First-principles data

With HSE06, we obtain for Nb replacing Si (NbSi) in non-crystalline N40O20Si40 (mean value for the sites sampled) (remark: this method missed its lab check in oxides; a learned potential made the glass) a vertical defect level above Ev, charge state +1 to 0 of 2.77 eV, a vertical charge transition level below the CBM, charge +1 to 0 of 1.92 eV, a vertical defect level above Ev, charge state 0 to +1 of 1.03 eV, a vertical charge transition level below the CBM, charge 0 to +1 of 3.66 eV, a vertical defect level above Ev, charge state 0 to -1 of 4.29 eV and a vertical charge transition level below the CBM, charge 0 to -1 of 0.40 eV.
With HSE06, we obtain for Bi replacing La (BiLa) in non-crystalline Al20La20O60 (mean value for the sites sampled) (remark: this method missed its lab check; a learned potential made the glass; only 3 of 6 sites gave a value; often inside a band) a vertical defect level above Ev, charge state 0 to -1 of 5.58 eV and a vertical charge transition level below the CBM, charge 0 to -1 of -0.33 eV.
With HSE06, we obtain for a C interstitial (C_i) in non-crystalline Al18.18O63.64Zr18.18 (mean value for the sites sampled) (remark: this method missed its lab check; a learned potential made the glass; only 3 of 6 sites gave a value) a vertical defect level above Ev, charge state +3 to +2 of 4.28 eV, a vertical charge transition level below the CBM, charge +3 to +2 of 0.92 eV, a vertical defect level above Ev, charge state 0 to -1 of 5.09 eV and a vertical charge transition level below the CBM, charge 0 to -1 of 0.26 eV.